{"formula": "PbTeI6", "sg": "R3", "case": "gap: HSE06, wavelength: 589, thickness: 500", "xc": "HSE06 (with PBE's spin-orbit coupling added)", "computed difference between the minimum direct and fundamental band gaps including spin–orbit coupling [eV]": 0.09}